Relaxed structures from a DFT study of one V atom on free-standing monolayer GaSe with one Se vacancy in the upper face

They can include metastable forms and reference structures, such as a clean host or a free molecule. Learned potentials proposed many of the starting structures, and made any amorphous part.

A slab (Ga32Se31V, net moment 1 μB), relaxed in r2SCAN+rVV10:
64
Lattice="15.0029 0 0 -7.5014 12.9929 0 0 0 19" pbc="T T F"
Se 0.005 0.037 6.927
Se 1.903 3.288 7.032
Se -3.67 12.945 6.957
Se 3.684 12.945 6.997
Se 13.117 3.25 7.078
Se 5.644 3.274 7.12
Se 9.368 3.265 7.123
Se -0.003 6.47 7.113
Se -1.875 9.709 7.1
Se 1.866 9.71 7.104
Se 0.003 12.973 7.088
Se 3.778 6.523 7.163
Se 7.503 6.539 7.15
Se 11.227 6.51 7.17
Se 5.656 9.801 7.208
Se 9.335 9.797 7.206
Ga 13.095 1.021 8.112
Ga 1.938 1.059 8.056
Ga 5.619 1.071 8.211
Ga 9.38 1.068 8.225
Ga 0.013 4.294 8.237
Ga 3.745 4.331 8.256
Ga 11.268 4.317 8.256
Ga 7.507 4.37 8.29
Ga -1.864 7.565 8.286
Ga 1.862 7.563 8.285
Ga 5.645 7.628 8.336
Ga 9.36 7.626 8.336
Ga -3.723 10.844 8.257
Ga -0.006 10.802 8.253
Ga 3.713 10.833 8.276
Ga 7.497 11.002 8.376
Ga 13.064 0.68 10.53
Ga 1.923 0.798 10.468
Ga 5.635 1.079 10.643
Ga 9.343 1.068 10.656
Ga 0.025 4.269 10.671
Ga 3.787 4.314 10.697
Ga 11.219 4.292 10.693
Ga 7.508 4.392 10.723
Ga -1.867 7.541 10.714
Ga 1.856 7.537 10.716
Ga -3.735 10.82 10.696
Ga -0.016 10.788 10.688
Ga 3.699 10.795 10.717
Ga 5.655 7.684 10.764
Ga 9.337 7.685 10.766
Ga 7.462 11.548 10.805
Se 3.801 0.003 11.828
Se 13.224 3.021 11.804
Se 1.844 3.098 11.826
Se 5.647 3.235 11.847
Se -5.701 9.926 11.816
Se 5.669 9.903 11.83
Se -0.019 12.976 11.816
Se 9.368 3.227 11.859
Se -0.008 6.413 11.867
Se 3.754 6.485 11.864
Se 7.5 6.542 11.926
Se 11.25 6.466 11.862
Se -1.881 9.707 11.865
Se 1.837 9.696 11.875
Se 3.647 12.969 11.863
V 0.022 1.12 12.073

A slab (Ga32Se31V, net moment 1 μB), relaxed in r2SCAN+rVV10:
64
Lattice="15.0029 0 0 -7.5014 12.9929 0 0 0 19" pbc="T T F"
Se -7.483 12.972 6.929
Se 1.858 3.335 6.958
Se 5.534 9.704 6.995
Se -3.719 12.991 7.034
Se 5.641 3.243 7.12
Se 9.399 3.222 7.15
Se -0.046 6.508 7.1
Se 3.719 6.502 7.088
Se 7.496 6.474 7.123
Se -1.915 9.749 7.112
Se 1.825 9.747 7.104
Se 9.358 9.727 7.077
Se 7.522 0.004 7.163
Se 13.137 3.18 7.205
Se 11.236 6.461 7.17
Se 3.799 12.985 7.208
Ga 1.869 1.142 8.059
Ga 7.415 10.822 8.112
Ga 3.722 4.324 8.211
Ga 5.599 7.583 8.224
Ga -3.792 10.85 8.237
Ga 5.608 1.071 8.257
Ga 9.412 1.068 8.335
Ga 0.012 4.34 8.257
Ga 7.522 4.309 8.289
Ga 11.269 4.286 8.335
Ga -1.898 7.59 8.285
Ga 1.835 7.58 8.253
Ga 9.356 7.593 8.255
Ga -0.037 10.817 8.285
Ga 3.721 10.785 8.275
Ga 13.26 0.986 8.377
Ga 1.636 1.261 10.47
Ga 7.106 10.966 10.53
Ga 3.737 4.336 10.643
Ga 5.613 1.116 10.698
Ga -0.015 4.342 10.696
Ga 7.542 4.3 10.723
Ga -1.92 7.599 10.714
Ga 1.818 7.579 10.688
Ga 5.581 7.551 10.655
Ga 9.311 7.565 10.692
Ga -0.061 10.825 10.716
Ga 3.683 10.793 10.716
Ga -3.807 10.872 10.671
Ga 13.719 0.684 10.806
Ga 9.466 1.05 10.763
Ga 11.308 4.238 10.765
Se 3.589 0.042 11.826
Se -1.771 3.086 11.816
Se 1.888 3.285 11.828
Se 5.61 3.267 11.847
Se 3.711 6.483 11.816
Se 9.214 9.935 11.805
Se 3.895 12.945 11.829
Se 7.478 0.002 11.864
Se 9.399 3.218 11.926
Se -0.051 6.505 11.865
Se 7.463 6.493 11.858
Se 11.209 6.504 11.861
Se 1.8 9.73 11.874
Se 5.538 9.66 11.863
Se -1.966 9.772 11.868
V -6.535 12.442 12.071

A slab (Ga32Se31V, net moment 1 μB), relaxed in r2SCAN+rVV10:
64
Lattice="15.0029 0 0 -7.5014 12.9929 0 0 0 19" pbc="T T F"
Se -7.489 12.979 6.928
Se 1.85 3.34 6.994
Se 5.528 9.707 6.959
Se 9.378 9.71 7.034
Se 3.742 0.016 7.074
Se 5.628 3.256 7.122
Se -0.043 6.53 7.104
Se 3.715 6.513 7.087
Se 7.498 6.477 7.12
Se -1.914 9.768 7.112
Se 1.827 9.77 7.099
Se 7.509 0.023 7.169
Se 11.301 0.017 7.206
Se 9.396 3.233 7.15
Se 13.143 3.201 7.209
Se 11.243 6.468 7.164
Ga 1.823 1.152 8.109
Ga 7.431 10.795 8.06
Ga 3.719 4.344 8.223
Ga 5.602 7.598 8.211
Ga -3.806 10.844 8.236
Ga 5.589 1.085 8.254
Ga 9.409 1.082 8.336
Ga 7.516 4.315 8.29
Ga 11.267 4.299 8.336
Ga 0.006 4.369 8.275
Ga -1.9 7.607 8.285
Ga 1.839 7.605 8.253
Ga 9.362 7.593 8.257
Ga -0.036 10.833 8.285
Ga 3.733 10.803 8.258
Ga 13.263 1.007 8.378
Ga 1.544 1.347 10.527
Ga 7.21 10.936 10.472
Ga 5.6 7.58 10.643
Ga 5.591 1.139 10.691
Ga 7.534 4.302 10.723
Ga -0.02 4.399 10.716
Ga 3.738 4.375 10.654
Ga -1.92 7.624 10.716
Ga 1.831 7.62 10.688
Ga 9.326 7.564 10.698
Ga -3.833 10.844 10.67
Ga -0.056 10.847 10.714
Ga 3.717 10.826 10.697
Ga 13.755 0.76 10.806
Ga 9.471 1.072 10.765
Ga 11.311 4.261 10.764
Se 3.491 0.039 11.804
Se -1.777 3.138 11.829
Se 3.727 6.529 11.816
Se 7.462 6.493 11.848
Se 5.583 9.705 11.829
Se 9.242 9.857 11.824
Se 3.927 12.974 11.816
Se 7.458 0.025 11.86
Se 9.399 3.234 11.926
Se 5.595 3.275 11.857
Se 1.89 3.357 11.86
Se 11.223 6.507 11.864
Se -0.041 6.56 11.874
Se -1.962 9.801 11.869
Se 1.826 9.775 11.865
V -6.559 12.427 12.072

A slab (Ga32Se31V, net moment 1 μB), relaxed in r2SCAN+rVV10:
64
Lattice="15.0029 0 0 -7.5014 12.9929 0 0 0 19" pbc="T T F"
Se 0.142 0.005 6.713
Se 1.911 3.362 6.844
Se -3.618 12.962 6.795
Se -1.845 3.203 7.013
Se 5.67 3.267 6.986
Se -0.015 6.492 6.994
Se 7.504 6.507 7.038
Se 3.772 6.559 7.006
Se -1.872 9.722 6.985
Se 9.382 9.71 6.962
Se 5.578 9.803 7.03
Se 7.577 0.001 7.069
Se 9.404 3.221 7.076
Se 11.253 6.447 7.066
Se 1.868 9.756 7.059
Se 11.324 0.004 7.151
Ga 2.027 1.137 7.911
Ga 7.537 10.932 8.018
Ga 13.369 1.011 8.135
Ga 5.627 1.076 8.109
Ga 0.032 4.31 8.135
Ga 3.766 4.357 8.095
Ga 5.64 7.646 8.147
Ga -3.75 10.86 8.072
Ga 7.52 4.332 8.19
Ga 11.308 4.269 8.216
Ga -1.872 7.573 8.175
Ga 1.85 7.566 8.162
Ga 9.388 7.585 8.182
Ga -0.03 10.813 8.19
Ga 9.431 1.076 8.266
Ga 3.716 10.835 8.272
Ga 1.75 1.216 10.333
Ga 14.287 0.816 10.386
Ga 5.496 1.083 10.54
Ga 3.772 4.363 10.527
Ga -3.866 10.885 10.506
Ga 7.318 11.129 10.455
Ga 11.327 4.176 10.648
Ga -0.014 4.257 10.58
Ga 7.514 4.329 10.622
Ga 1.78 7.505 10.588
Ga -1.927 7.564 10.603
Ga 5.62 7.562 10.582
Ga 9.336 7.616 10.612
Ga -0.129 10.801 10.619
Ga 9.307 1.079 10.696
Ga 3.519 10.77 10.709
Se 3.537 0.06 11.623
Se 9.191 9.901 11.635
Se 13.243 2.91 11.67
Se 5.607 3.249 11.714
Se 1.934 3.275 11.675
Se 11.226 6.444 11.744
Se 3.739 6.526 11.731
Se -2.04 9.754 11.733
Se -0.154 12.99 11.743
Se 9.375 3.248 11.829
Se -0.079 6.418 11.757
Se 7.473 6.522 11.785
Se 1.68 9.613 11.803
Se 5.519 9.82 11.859
Se 3.362 12.774 12.099
V 5.767 12.338 12.287

A slab (Ga32Se31V, net moment 1 μB), relaxed in r2SCAN+rVV10:
64
Lattice="15.0029 0 0 -7.5014 12.9929 0 0 0 19" pbc="T T F"
V 5.552 11.791 6.412
Se -1.862 3.372 7.583
Se 3.685 12.954 7.617
Se 7.349 12.972 7.613
Se 7.483 0.011 7.746
Se 9.381 3.279 7.708
Se 0.052 6.507 7.735
Se 7.533 6.51 7.723
Se -3.73 6.568 7.719
Se 1.923 9.744 7.74
Se -5.555 9.792 7.701
Se -1.825 9.783 7.747
Se 5.619 3.23 7.758
Se 3.757 6.442 7.762
Se 3.708 0.028 7.914
Se 1.859 3.17 7.851
Se 5.657 9.747 7.852
Ga 13.011 1.257 8.848
Ga 11.291 4.387 8.838
Ga 9.266 1.167 8.916
Ga -0.018 4.345 8.928
Ga 7.488 4.336 8.892
Ga 5.637 7.416 8.948
Ga -1.821 7.609 8.89
Ga 1.901 7.577 8.924
Ga 9.406 7.649 8.887
Ga 0.041 10.835 8.925
Ga 5.639 1.1 9.004
Ga 3.746 4.273 8.964
Ga -3.698 10.808 8.998
Ga 3.709 10.841 8.974
Ga 7.642 10.853 9.028
Ga 1.86 1.073 9.178
Ga 13.403 1.315 11.269
Ga 7.481 4.336 11.325
Ga 11.28 4.4 11.27
Ga -1.782 7.607 11.323
Ga 9.421 7.659 11.319
Ga 0.794 0.69 11.376
Ga 5.638 1.035 11.436
Ga 9.53 1.092 11.352
Ga 3.701 4.204 11.399
Ga 0.023 4.337 11.374
Ga 1.957 7.604 11.354
Ga 5.697 7.652 11.384
Ga 0.124 10.841 11.361
Ga -3.62 10.866 11.44
Ga 3.904 10.916 11.389
Ga 7.898 11.188 11.49
Se 11.503 0.116 12.421
Se 1.775 3.024 12.41
Se 9.412 3.289 12.417
Se -3.707 6.55 12.426
Se 5.847 9.892 12.405
Se 7.655 0.017 12.489
Se 5.651 3.245 12.534
Se -1.92 3.391 12.523
Se 0.084 6.524 12.492
Se 3.807 6.477 12.477
Se 7.56 6.516 12.465
Se -1.718 9.732 12.516
Se 2.031 9.784 12.499
Se -3.707 12.984 12.507
Se -5.478 9.727 12.588

A slab (Ga32Se31V, net moment 1 μB), relaxed in r2SCAN+rVV10:
64
Lattice="15.0029 0 0 -7.5014 12.9929 0 0 0 19" pbc="T T F"
V 5.456 11.891 6.411
Se -5.543 9.679 7.583
Se 5.531 9.692 7.616
Se 7.378 12.857 7.612
Se -1.828 3.27 7.703
Se 9.374 3.254 7.724
Se -3.708 6.464 7.72
Se 0.029 6.505 7.748
Se 3.721 6.46 7.747
Se 7.5 6.47 7.709
Se -1.87 9.769 7.734
Se 1.868 9.771 7.741
Se 7.428 0.018 7.761
Se 5.577 3.237 7.758
Se 3.643 0.01 7.853
Se 11.24 0.01 7.854
Se 1.848 3.182 7.915
Ga 9.415 7.57 8.838
Ga 7.564 10.625 8.847
Ga 9.211 1.159 8.948
Ga 7.469 4.302 8.893
Ga 11.298 4.306 8.888
Ga 5.614 7.426 8.917
Ga -1.852 7.597 8.89
Ga 1.873 7.596 8.925
Ga -3.778 10.79 8.928
Ga -0.019 10.836 8.924
Ga 5.544 1.093 8.964
Ga 13.19 1.175 9.03
Ga 3.743 4.318 9.005
Ga -0.021 4.371 9
Ga 3.713 10.768 8.974
Ga 1.827 1.06 9.179
Ga 7.465 4.296 11.326
Ga 11.313 4.314 11.32
Ga -1.835 7.631 11.323
Ga 9.421 7.554 11.27
Ga 7.808 10.935 11.267
Ga 0.963 0.325 11.377
Ga 5.461 1.088 11.398
Ga 9.445 1.093 11.385
Ga 0.069 4.41 11.441
Ga 3.685 4.35 11.437
Ga 1.919 7.664 11.361
Ga 5.68 7.693 11.353
Ga -3.764 10.831 11.373
Ga 0.033 10.871 11.354
Ga 3.875 10.901 11.389
Ga 13.609 1.23 11.491
Se 3.475 0.011 12.409
Se 11.46 0.102 12.406
Se -3.713 6.493 12.426
Se 7.525 6.492 12.418
Se 5.822 9.89 12.422
Se 7.482 0.043 12.477
Se 1.859 3.276 12.51
Se 5.605 3.256 12.534
Se 9.394 3.274 12.466
Se 0.037 6.624 12.516
Se 3.812 6.607 12.49
Se -5.556 9.621 12.523
Se -1.84 9.789 12.492
Se 1.958 9.845 12.498
Se -1.847 3.369 12.588

A slab (Ga32Se31V, net moment 1 μB), relaxed in r2SCAN+rVV10:
64
Lattice="15.0029 0 0 -7.5014 12.9929 0 0 0 19" pbc="T T F"
Se -0.001 0.028 6.945
Se -1.902 3.298 7.036
Se 1.898 3.298 7.037
Se -0.002 6.581 7.038
Se 7.5 0.016 7.198
Se 5.643 3.265 7.168
Se 9.356 3.265 7.168
Se -3.775 6.539 7.168
Se 3.771 6.539 7.168
Se 7.5 6.536 7.178
Se -5.621 9.792 7.216
Se -1.884 9.785 7.166
Se 1.88 9.785 7.166
Se 5.618 9.793 7.216
Se 3.714 0.044 7.256
Se 11.285 0.044 7.256
Ga -0.002 4.38 8.14
Ga 5.619 1.112 8.337
Ga 9.381 1.112 8.337
Ga 1.751 1.155 8.315
Ga 13.248 1.155 8.314
Ga 3.73 4.344 8.268
Ga 11.27 4.344 8.267
Ga 7.499 4.371 8.335
Ga -1.86 7.594 8.28
Ga 1.856 7.594 8.28
Ga 5.634 7.622 8.349
Ga 9.365 7.622 8.349
Ga -0.002 10.835 8.333
Ga 7.5 10.969 8.296
Ga -3.738 10.853 8.366
Ga 3.735 10.853 8.366
V -0.002 1.608 10.317
Ga -0.002 4.34 10.574
Ga 3.707 4.275 10.697
Ga 11.292 4.276 10.696
Ga -1.851 7.517 10.715
Ga 1.847 7.517 10.715
Ga 7.5 11.329 10.734
Ga 5.672 1.113 10.761
Ga 9.327 1.113 10.761
Ga 7.499 4.379 10.77
Ga 5.649 7.646 10.778
Ga 9.351 7.646 10.778
Ga -3.685 10.733 10.796
Ga 3.682 10.733 10.796
Ga -0.001 10.791 10.768
Ga 1.985 0.506 10.976
Ga 13.014 0.506 10.975
Se 1.798 3.071 11.773
Se 13.201 3.071 11.772
Se 5.607 3.273 11.911
Se 9.392 3.274 11.91
Se -0.002 6.388 11.884
Se 3.74 6.47 11.863
Se 11.26 6.469 11.863
Se -1.833 9.644 11.941
Se 1.83 9.644 11.941
Se -5.697 9.879 11.875
Se 5.694 9.88 11.875
Se -0.002 12.978 11.928
Se 7.5 6.538 11.951
Se -3.538 12.873 12.055
Se 3.534 12.873 12.055

A slab (Ga32Se31V, net moment 5 μB), relaxed in r2SCAN+rVV10:
64
Lattice="15.0029 0 0 -7.5014 12.9929 0 0 0 19" pbc="T T F"
Se 7.354 12.838 6.904
Se 1.886 3.567 7.046
Se -1.804 9.681 7.094
Se 9.385 9.698 7.123
Se 0.134 12.957 7.114
Se 9.442 3.232 7.244
Se 5.683 3.275 7.16
Se -0.022 6.547 7.212
Se 7.521 6.497 7.208
Se 1.888 9.707 7.227
Se 5.6 9.701 7.217
Se -3.555 12.918 7.207
Se 3.694 12.941 7.15
Se -1.755 3.171 7.289
Se -3.715 6.459 7.269
Se 3.784 6.511 7.27
V 0.56 1.86 8.141
Ga -3.676 10.681 8.239
Ga 5.843 1.093 8.257
Ga 0.003 10.813 8.328
Ga 7.511 10.854 8.267
Ga 13.079 0.827 8.366
Ga 9.423 1.056 8.392
Ga 3.778 4.305 8.352
Ga 7.547 4.342 8.365
Ga 11.315 4.29 8.432
Ga -1.86 7.608 8.396
Ga 1.874 7.563 8.402
Ga 5.658 7.58 8.396
Ga 9.385 7.582 8.366
Ga 3.744 10.806 8.39
Ga 0.018 4.5 8.494
Ga 2.619 0.756 9.028
Ga 0.745 1.691 10.645
Ga 5.765 1.137 10.675
Ga -3.792 10.772 10.652
Ga 7.295 11.137 10.71
Ga 13.419 0.541 10.796
Ga 9.441 1.06 10.834
Ga 3.715 4.295 10.798
Ga 7.523 4.357 10.803
Ga 1.833 7.58 10.835
Ga 5.639 7.6 10.814
Ga -1.91 7.658 10.835
Ga 9.324 7.673 10.804
Ga -0.049 10.841 10.774
Ga 3.693 10.838 10.831
Ga 11.299 4.284 10.854
Ga -0.072 4.502 10.947
Se 3.566 0.153 11.271
Se 9.248 9.953 11.848
Se 13.173 3.07 11.886
Se 5.634 3.237 11.926
Se 3.743 6.49 11.938
Se 11.222 6.533 11.943
Se 5.613 9.788 11.936
Se 9.382 3.243 11.971
Se 7.506 6.52 11.984
Se -1.958 9.84 11.966
Se 1.811 9.75 11.957
Se -0.006 12.992 11.953
Se 3.757 12.951 12.043
Se 1.822 3.353 12.086
Se -0.067 6.639 12.096

A slab (Ga32Se31V, net moment 5 μB), relaxed in r2SCAN+rVV10:
64
Lattice="15.0029 0 0 -7.5014 12.9929 0 0 0 19" pbc="T T F"
Se 2.446 3.688 6.492
V 0.542 2.489 7.077
Se 7.387 12.987 7.421
Se 5.757 3.242 7.69
Se 13.092 3.162 7.735
Se 9.423 3.254 7.717
Se 0.001 6.403 7.739
Se 7.542 6.535 7.693
Se 3.818 6.639 7.706
Se -1.889 9.742 7.74
Se 1.83 9.727 7.684
Se -5.616 9.788 7.749
Se 5.653 9.809 7.718
Se 3.663 12.941 7.694
Se -0.035 12.98 7.721
Se 3.655 0.068 7.791
Se -3.737 6.504 7.763
Ga 3.679 4.304 8.495
Ga 13.088 0.938 8.831
Ga 1.86 7.573 8.848
Ga 5.603 1.093 8.867
Ga 9.342 1.077 8.872
Ga 1.715 1.219 8.894
Ga 7.556 4.378 8.866
Ga 11.221 4.364 8.933
Ga -1.834 7.567 8.902
Ga 5.693 7.645 8.873
Ga 9.376 7.618 8.901
Ga -0.01 10.818 8.886
Ga 3.703 10.783 8.865
Ga -3.744 10.876 8.91
Ga 7.52 10.91 8.885
Ga 0.077 4.237 8.953
Ga 3.661 4.245 11.015
Ga 13.378 0.755 11.279
Ga 1.774 0.928 11.327
Ga 5.621 1.078 11.29
Ga 9.399 1.074 11.303
Ga 7.535 4.377 11.289
Ga -1.867 7.562 11.332
Ga 1.842 7.563 11.273
Ga 5.678 7.631 11.289
Ga 9.337 7.656 11.337
Ga -3.761 10.841 11.336
Ga -0.016 10.806 11.323
Ga 3.709 10.784 11.3
Ga 7.395 11.299 11.326
Ga 0.017 4.269 11.378
Ga 11.299 4.258 11.365
Se 5.571 3.3 12.299
Se 3.751 6.412 12.271
Se 13.193 3.024 12.409
Se 1.896 3.144 12.434
Se 5.649 9.828 12.426
Se 9.252 9.914 12.407
Se 3.806 12.958 12.422
Se 3.731 0.002 12.508
Se 9.376 3.232 12.478
Se 0.001 6.455 12.491
Se 7.504 6.521 12.501
Se 11.244 6.487 12.461
Se -1.896 9.728 12.493
Se 1.852 9.704 12.481
Se 0.003 12.99 12.465

A slab (Ga32Se31V, net moment 5 μB), relaxed in r2SCAN+rVV10:
64
Lattice="15.0029 0 0 -7.5014 12.9929 0 0 0 19" pbc="T T F"
Se -6.997 12.466 6.526
V -0.121 1.678 7.088
Se -1.931 3.445 7.386
Se -3.614 12.931 7.438
Se 5.614 3.235 7.542
Se 1.841 3.282 7.496
Se 0.042 6.547 7.525
Se 7.504 6.483 7.54
Se -5.499 9.599 7.503
Se -1.786 9.704 7.503
Se 1.932 9.778 7.545
Se 5.625 9.762 7.515
Se 7.553 0.001 7.59
Se 11.302 0.069 7.613
Se 9.353 3.24 7.639
Se 11.271 6.438 7.595
Se 3.77 6.493 7.56
Ga 7.621 10.926 8.414
Ga 1.879 0.805 8.536
Ga -3.663 10.772 8.635
Ga 5.642 1.059 8.7
Ga 3.781 4.338 8.724
Ga 7.455 4.35 8.739
Ga -0.064 4.398 8.668
Ga 9.394 7.523 8.721
Ga -1.85 7.571 8.703
Ga 1.905 7.615 8.702
Ga 5.657 7.616 8.693
Ga 0.042 10.812 8.712
Ga 3.788 10.879 8.711
Ga 9.41 1.065 8.781
Ga 13.252 1.051 8.812
Ga 11.219 4.309 8.793
Ga 7.66 11.293 10.899
Ga 1.526 0.623 11.013
Ga 5.545 1.071 11.121
Ga 12.634 1.339 11.134
Ga 3.656 4.246 11.147
Ga -0.07 4.28 11.101
Ga -1.851 7.566 11.138
Ga 1.886 7.583 11.128
Ga 9.331 7.613 11.13
Ga 5.66 7.678 11.125
Ga -3.683 10.797 11.068
Ga 0.027 10.807 11.148
Ga 3.771 10.883 11.142
Ga 9.307 1.089 11.216
Ga 7.415 4.373 11.173
Ga 11.203 4.379 11.234
Se 1.727 2.966 12.074
Se -5.67 9.853 12.119
Se 5.806 9.979 12.117
Se 3.756 6.486 12.248
Se -3.846 12.95 12.198
Se 5.55 3.228 12.31
Se 9.298 3.285 12.337
Se 0.026 6.446 12.272
Se 7.469 6.545 12.333
Se -3.773 6.564 12.318
Se -1.845 9.72 12.3
Se 1.922 9.741 12.306
Se -0.078 12.98 12.312
Se 13.087 3.313 12.448
Se 3.662 12.981 12.474

A slab (Ga32Se31V, net moment 3 μB), relaxed in r2SCAN+rVV10:
64
Lattice="15.0029 0 0 -7.5014 12.9929 0 0 0 19" pbc="T T F"
Se -1.859 3.33 7.033
Se 5.53 9.647 6.961
Se -5.548 9.72 7.031
Se 3.619 12.961 6.962
Se -3.723 6.513 7.13
Se 7.45 0.019 7.164
Se 5.61 3.241 7.219
Se 1.859 3.264 7.184
Se 9.385 3.259 7.157
Se 3.739 6.444 7.163
Se 0.013 6.489 7.191
Se 7.513 6.5 7.156
Se 1.86 9.737 7.151
Se -1.876 9.761 7.191
Se -3.742 12.972 7.177
Se 7.337 12.898 7.62
V 1.888 1.086 8.237
Ga 3.773 10.841 8.22
Ga 9.356 1.067 8.277
Ga 12.758 1.237 8.26
Ga 7.514 4.34 8.319
Ga 11.284 4.356 8.279
Ga -1.861 7.589 8.323
Ga 1.893 7.578 8.32
Ga 5.6 7.571 8.277
Ga 9.414 7.597 8.278
Ga 7.449 10.429 8.259
Ga 0.007 10.846 8.32
Ga 5.606 1.087 8.393
Ga -0.032 4.314 8.356
Ga 3.743 4.314 8.393
Ga -3.784 10.81 8.353
Ga 0.245 0.143 10.207
Ga 2.44 1.412 10.606
Ga 9.461 1.085 10.718
Ga 13.107 1.254 10.664
Ga 7.537 4.353 10.742
Ga 11.305 4.362 10.72
Ga 1.928 7.612 10.746
Ga 9.428 7.613 10.72
Ga 5.669 7.653 10.717
Ga 7.637 10.727 10.663
Ga 0.053 10.859 10.746
Ga 3.852 10.887 10.67
Ga 5.7 1.08 10.828
Ga 0.037 4.335 10.8
Ga 3.784 4.4 10.828
Ga -1.841 7.601 10.751
Ga -3.732 10.861 10.798
Se 1.967 9.799 11.85
Se 7.604 0.015 11.932
Se 11.352 0.03 11.879
Se 5.678 3.28 11.935
Se 9.429 3.263 11.861
Se -3.72 6.516 11.891
Se 0.047 6.534 11.904
Se 7.539 6.537 11.86
Se 3.814 6.581 11.933
Se -1.822 9.77 11.902
Se 5.701 9.818 11.878
Se 3.834 0.004 12.039
Se -1.862 3.313 11.965
Se 1.92 3.322 12.039
Se -5.565 9.727 11.964

A slab (Ga32Se31V, net moment 1 μB), relaxed in r2SCAN+rVV10:
64
Lattice="15.0029 0 0 -7.5014 12.9929 0 0 0 19" pbc="T T F"
Se 7.452 12.801 6.896
Se -5.557 9.645 7.041
Se 5.564 9.646 7.008
Se -1.878 3.332 7.06
Se 7.483 0.031 7.243
Se 5.556 3.22 7.206
Se 9.358 3.244 7.194
Se 7.475 6.441 7.166
Se -3.719 6.461 7.18
Se 3.711 6.463 7.178
Se 0.022 6.561 7.232
Se -1.847 9.755 7.157
Se 1.89 9.793 7.178
Se -3.747 12.914 7.182
Se 11.332 0.072 7.27
Se 1.785 3.177 7.551
Ga 7.485 10.638 8.169
Ga 1.765 0.651 8.301
Ga 13.334 1.148 8.251
Ga 7.457 4.291 8.349
Ga 11.259 4.297 8.335
Ga 9.374 7.534 8.28
Ga -1.895 7.626 8.345
Ga 5.604 7.568 8.299
Ga -3.764 10.729 8.339
Ga 3.827 10.824 8.284
Ga 5.568 1.076 8.402
Ga 9.392 1.097 8.371
Ga 3.768 4.362 8.442
Ga -0.181 4.474 8.409
Ga 1.923 7.641 8.367
Ga 0.007 10.84 8.357
V 0.603 2.325 9.796
Ga 7.718 10.785 10.606
Ga 9.388 7.501 10.706
Ga 5.672 7.657 10.741
Ga 3.903 10.883 10.706
Ga 1.04 0.073 10.841
Ga 5.429 1.082 10.833
Ga 9.416 1.123 10.793
Ga 7.442 4.282 10.783
Ga 11.269 4.313 10.778
Ga -1.902 7.687 10.774
Ga 1.957 7.715 10.799
Ga -3.785 10.8 10.787
Ga 0.023 10.885 10.784
Ga 13.524 1.228 10.859
Ga 3.747 4.446 10.852
Ga -0.097 4.593 10.999
Se 11.513 0.096 11.779
Se 1.82 3.333 11.806
Se 7.468 0.051 11.92
Se 9.369 3.271 11.945
Se -3.728 6.49 11.89
Se 7.495 6.47 11.882
Se 9.412 9.591 11.907
Se 1.98 9.896 11.913
Se 5.788 9.851 11.856
Se -4.053 12.96 11.87
Se 5.563 3.242 11.995
Se 3.803 6.631 11.979
Se 0.014 6.745 11.991
Se -1.863 9.822 11.952
Se -1.912 3.362 12.104

A slab (Ga32Se31V, net moment 1 μB), relaxed in r2SCAN+rVV10:
64
Lattice="15.0029 0 0 -7.5014 12.9929 0 0 0 19" pbc="T T F"
Se 13.024 3.4 6.883
Se 11.129 0.007 7.02
Se 3.76 6.526 7.115
Se -0.015 6.618 7.122
Se 5.64 9.767 7.137
Se 7.465 0.019 7.172
Se 5.603 3.231 7.182
Se 9.331 3.286 7.188
Se 7.495 6.542 7.206
Se -3.78 6.599 7.175
Se -5.61 9.848 7.216
Se -1.879 9.826 7.2
Se 1.875 9.79 7.203
Se 1.809 3.192 7.375
Se -0.052 0.128 7.594
Se 3.637 0.107 7.84
Ga 12.88 1.276 8.144
Ga -0.127 4.438 8.138
Ga 9.359 1.092 8.303
Ga 3.72 4.369 8.303
Ga 7.451 4.362 8.341
Ga 11.249 4.391 8.254
Ga 1.914 7.602 8.303
Ga 5.596 7.619 8.33
Ga -1.887 7.651 8.328
Ga 3.791 10.888 8.281
Ga 9.355 7.669 8.354
Ga 0.005 10.874 8.373
Ga 5.752 1.148 8.475
Ga -3.727 10.74 8.498
Ga 7.459 10.778 8.45
V 0.641 1.978 9.357
Ga 2.554 0.518 10.013
Ga 13.108 1.404 10.567
Ga 9.485 1.083 10.744
Ga 3.768 4.337 10.719
Ga -0.106 4.386 10.656
Ga 11.266 4.375 10.7
Ga 1.947 7.588 10.73
Ga 3.871 10.879 10.717
Ga 7.472 4.337 10.773
Ga -1.831 7.595 10.761
Ga 5.611 7.572 10.774
Ga 9.394 7.587 10.788
Ga 0.067 10.853 10.811
Ga 0.188 0.007 10.869
Ga 5.862 1.119 10.895
Ga -3.647 10.649 10.929
Ga 7.599 10.62 10.897
Se 1.797 3.076 11.484
Se 11.454 0.075 11.837
Se 9.402 3.269 11.86
Se -3.717 6.507 11.895
Se 0.059 6.492 11.854
Se 3.746 6.467 11.947
Se 7.506 6.5 11.92
Se 1.985 9.771 11.871
Se -3.59 12.936 11.896
Se 5.616 3.283 12.005
Se -1.909 3.381 11.978
Se -1.727 9.684 12.046
Se 5.624 9.709 11.988
Se 0.191 12.984 12.04
Se -5.548 9.641 12.117
